Simulation summary

1. Sc₈C₃N in R-3m: r²SCAN electrical resistivity along the a axis at 300 K 22 micro-ohm cm, electrical resistivity along the c axis at 300 K 110 micro-ohm cm
2. CsCl-type TiCo, calculated at 300 K: r²SCAN phonon frequency at which cumulative κ_lat reaches 50% of the total 163 cm-1, phonon frequency at which cumulative κ_lat reaches 90% of the total 249 cm-1
3. ordered In₀.₅Ga₀.₅N in Pmc2₁: r²SCAN n_a 2.581, refractive index for polarisation parallel to the b-axis 2.589, refractive index for polarisation parallel to the c-axis 2.605
4. SrMnSbO6 in P312: r2SCAN+U Sr-projected mean phonon frequency 113 cm-1, Mn-projected mean phonon frequency 288 cm-1, Sb-projected mean phonon frequency 186 cm-1, O-projected mean phonon frequency 421 cm-1